Simulation summary

Task: estimate the r2SCAN meta-GGA result for AlRh2Mg4Si (P-6m2).
Answer: field gradient Vzz (Al) 3.97 ×10²¹ V/m², field gradient's asymmetry (Al) 0.00, quadrupole coupling size (Al) 14.1 MHz, highest NQR line (Al) 4.23 MHz, field gradient Vzz (Si) 6.21 ×10²¹ V/m² and field gradient's asymmetry (Si) 0.00

Task: estimate the r2SCAN+U result for WVO4 (P-1).
Answer: shear modulus 93.5 GPa, Young's modulus 246 GPa, Poisson ratio 0.31, density 7.61 g/cm³, hydrostatic bulk modulus 219 GPa and universal anisotropy index 0.45

Q: What does r2SCAN meta-GGA give for Al4MnLa (Cmcm)?
A: The states at the Fermi level is 0.48 per eV per atom.

Task: estimate the r2SCAN meta-GGA result for Sc4CN (P2/m).
Answer: log moment slope with log volume 0.07 and hydrostatic bulk modulus 92.5 GPa

Q: What does r2SCAN meta-GGA give for IrBi2AgO8 (Cmmm)?
A: The formation energy is -0.76 eV/atom.

Task: estimate the r2SCAN meta-GGA result for La5Ag2Au5 (C2/m).
Answer: states at the Fermi level 0.64 per eV per atom

Q: What does r2SCAN meta-GGA give for ordered Hf0.5Zr1.5S3 (C2/m)?
A: The elastic constant (C44) is 61.1 GPa, the elastic constant (C55) is 63.5 GPa, the elastic constant (C66) is 53.7 GPa, the elastic constant (C15) is -26.0 GPa, the elastic constant (C25) is 21.6 GPa and the elastic constant (C35) is -4.4 GPa.

Q: What does r2SCAN+rVV10 give for C10H12O3 (P-1)?
A: The electron density of states mass is 2.7 m_e, the effective density of conduction states at 300 K is 1.1e+20 per cm³, the distance to the next conduction band is 0.32 eV, the hole mass is 7.2 m_e, the hole density of states mass is 6.2 m_e and the effective density of valence states at 300 K is 3.9e+20 per cm³.

Task: estimate the r2SCAN shifted to the HSE06 gap result for SnNaRb2OF5 (I4mm).
Answer: onset of direct absorption at 1 per μm 4.74 eV, calculated onset above band gap 0.11 eV, onset of direct absorption at 10 per μm 7.33 eV, direct absorption at 589 nm 0.00 per μm and efficiency of an ideal solar cell 0.5 μm thick by direct absorption 0.0 %

Q: What does r2SCAN with spin–orbit coupling give for HfCe2Ca3P6 (C2/m)?
A: The valence spin splitting is 0.00 meV, the valence spin splitting coefficient α is 0.00 eV Å, the conduction spin splitting is 0.00 meV and the conduction spin splitting coefficient α is 0.00 eV Å.

Task: estimate the r2SCAN+rVV10 shifted to the HSE06 gap result for Au2Cs5OI (Immm).
Answer: refractive index at long wavelengths 1.93, electronic permittivity 3.72, refractive index at 589 nm 2.05, birefringence at long wavelengths 0.118, birefringence at 589 nm 0.194 and onset of direct absorption at 1 per μm 2.75 eV

Task: estimate the r2SCAN meta-GGA result for InRhSm (P-62m).
Answer: mean Bader charge (Sm) 1.47 e, mean Bader charge (Rh) -1.41 e and mean Bader charge (In) -0.06 e